Calculations on SrTl (111) (Pm3̄m) on a Ba₃P₂O₈ (0001) (R3̄m) substrate with r2SCAN+rVV10 yield a shortest distance across the interface of 2.86 Å and an interface dipole of 2.52 eV.